Calculated properties

PET-OMat-S (machine-learned potential) gives Zr6Co6LiNi2 [Immm] a transverse speed of sound in a polycrystal of 2.049 km/s and an elastic Debye temperature of 277.8 K. GGA-PBEsol predicts that Zn3S2Te [Imm2] has a transverse speed of sound in a polycrystal of 2.487 km/s and an elastic Debye temperature of 296.1 K. MACE-MPA-0 (machine-learned potential) predicts that tetragonal ordered Sr0.5Ca1.5AgPd [P-4m2] has a transverse speed of sound in a polycrystal of 1.762 km/s and an elastic Debye temperature of 201.1 K. r2SCAN meta-GGA gives orthorhombic Pd-Ag-Hg compound Pd4Ag2Hg [Immm] a transverse speed of sound in a polycrystal of 1.829 km/s and an elastic Debye temperature of 242.2 K. GGA-PBEsol predicts that orthorhombic ordered Ga0.4Al0.6N [Imm2] has a transverse speed of sound in a polycrystal of 5.053 km/s and an elastic Debye temperature of 755.6 K. PET-MAD-S 1.6+D3(BJ) (machine-learned potential) gives Ca4Cu3AgTe4F4 [I-42m] a transverse speed of sound in a polycrystal of 1.739 km/s and an elastic Debye temperature of 218.5 K. PET-MAD-S 1.6+D3(BJ) (machine-learned potential) gives Lu3ScC2F4 [Cm] a transverse speed of sound in a polycrystal of 2.963 km/s and an elastic Debye temperature of 414.0 K. GGA-PBEsol gives tetragonal ordered Zn0.5Cd0.5SnAs2 [I-4] a transverse speed of sound in a polycrystal of 2.227 km/s and an elastic Debye temperature of 248.5 K. PET-OMat-S (machine-learned potential) predicts that orthorhombic zirconium palladium bismuth antimonide (Zr4Pd2Bi5Sb) [Fmm2] has a transverse speed of sound in a polycrystal of 1.691 km/s and an elastic Debye temperature of 195.7 K. EAM (force field) gives monoclinic Pd-Cu-Ag compound Pd2Cu4Ag [Cm] a transverse speed of sound in a polycrystal of 1.684 km/s and an elastic Debye temperature of 237.6 K. r2SCAN meta-GGA predicts that monoclinic LaInZnTeSe2 [Pm] has a transverse speed of sound in a polycrystal of 1.592 km/s and an elastic Debye temperature of 164.9 K. GGA-PBEsol predicts that orthorhombic In2AlN2As [Imm2] has a transverse speed of sound in a polycrystal of 2.855 km/s and an elastic Debye temperature of 368.9 K. GGA-PBEsol predicts that hexagonal lanthanum manganese indium sulfide (La3MnInS7) [P63] (remark: not the ground state) has a transverse speed of sound in a polycrystal of 2.300 km/s and an elastic Debye temperature of 269.5 K. HSE06 hybrid DFT gives monoclinic Lu2S3O [Cm] a transverse speed of sound in a polycrystal of 2.300 km/s and an elastic Debye temperature of 282.3 K. PET-MAD-S 1.6 (machine-learned potential) gives tetragonal zirconium niobium palladium antimonide (ZrNbPd12Sb2) [I4/mmm] a transverse speed of sound in a polycrystal of 2.140 km/s and an elastic Debye temperature of 283.6 K. PET-MAD-S 1.6 (machine-learned potential) gives Hf4SbAs [Cmcm] a transverse speed of sound in a polycrystal of 1.838 km/s and an elastic Debye temperature of 225.0 K. PET-OMAD-S+D3(BJ) (machine-learned potential) gives orthorhombic ordered Ba0.5Sr0.5Al2S2Se2 [C222] a transverse speed of sound in a polycrystal of 2.463 km/s and an elastic Debye temperature of 280.9 K. r2SCAN meta-GGA predicts that orthorhombic Ta-Nb-W-Al compound Ta2NbW6Al3 [Immm] has a transverse speed of sound in a polycrystal of 1.828 km/s and an elastic Debye temperature of 244.4 K. GGA-PBEsol predicts that monoclinic Sr-Ni-Sn compound Sr2Ni6Sn [C2/m] has a transverse speed of sound in a polycrystal of 2.127 km/s and an elastic Debye temperature of 280.7 K. MACE-MPA-0 (machine-learned potential) gives tetragonal ordered Zr4NiAl0.5Ga0.5 [P422] a transverse speed of sound in a polycrystal of 2.284 km/s and an elastic Debye temperature of 283.5 K. PET-MAD-S 1.6 (machine-learned potential) gives orthorhombic Ba2Na2SeSF2 [Imma] a transverse speed of sound in a polycrystal of 2.311 km/s and an elastic Debye temperature of 267.3 K. MACE-MPA-0 (machine-learned potential) gives monoclinic ordered Cd0.4Hg0.4Zn0.2Se0.6S0.4 [Cm] a transverse speed of sound in a polycrystal of 1.579 km/s and an elastic Debye temperature of 175.2 K. SevenNet-l3i5+D3(BJ) (machine-learned potential) predicts that RbNa2Au3BiSb [R3m] has a transverse speed of sound in a polycrystal of 1.156 km/s and an elastic Debye temperature of 129.1 K. PET-MAD-S 1.6 (machine-learned potential) gives monoclinic ordered CaPdSn1.5Ge0.5 [Cm] a transverse speed of sound in a polycrystal of 2.011 km/s and an elastic Debye temperature of 238.7 K.